HfTiAuN (Cmcm) by r2SCAN meta-GGA => interband part of Im ε(ω) at a photon energy of 0.5 eV 55, interband part of Im ε(ω) at a photon energy of 0.75 eV 44, interband part of Im ε(ω) at a photon energy of 1 eV 32, interband part of Im ε(ω) at a photon energy of 1.25 eV 27, interband part of Im ε(ω) at a photon energy of 1.5 eV 26, interband part of Im ε(ω) at a photon energy of 2 eV 20
orthorhombic Ca8Pd3Ag2 (Cmmm) by r2SCAN meta-GGA => interband part of Im ε(ω) at a photon energy of 0.5 eV 57, interband part of Im ε(ω) at a photon energy of 0.75 eV 45, interband part of Im ε(ω) at a photon energy of 1 eV 38, interband part of Im ε(ω) at a photon energy of 1.25 eV 31, interband part of Im ε(ω) at a photon energy of 1.5 eV 19, interband part of Im ε(ω) at a photon energy of 2 eV 8.3